Calculated properties

compound, space group, case, method, remark, result
B3AlP3Sb, Cm, -, GGA-PBEsol, -, formation energy from the elements -0.13 eV/atom
LaLuTa2O8, C2, -, MACE-MPA-0 (machine-learned potential), -, cell volume per atom 13.0 Å^3/atom
RbK2P, Fm-3m, -, r2SCAN meta-GGA, -, unit-cell parameter a 7.987 Å; theoretical density 2.538 g/cm3; nearest-neighbor distance averaged over all atoms 3.458 Å
TaTiN2, Pmma, on the lattice of TaMoN2, HSE12+SOC, -, DOS within ~0.2 eV of E_F 0.342 states/eV per atom
WTiSi3C5, P3m1, -, optB88-vdW, -, DOS within ~0.2 eV of E_F 0.345 states/eV per atom
Ca2BiSb2, Immm, "(100) biaxial strain, ε = -1.2%", r2SCAN meta-GGA, -, cell volume per atom 30.1 Å^3/atom
Pt2NiIn, P4/mmm, -, HSE06 hybrid DFT, without LO-TO splitting, highest optical phonon frequency at Γ 196 cm-1
Nb5Hf, C2/m, -, HSE06 hybrid DFT, -, DOS within ~0.2 eV of E_F 1.122 states/eV per atom